Computed values

Within PBE, the (111) c-silicon surface (H-terminated 6.3 Å slab) is found to have an ionization energy of 4.97 eV.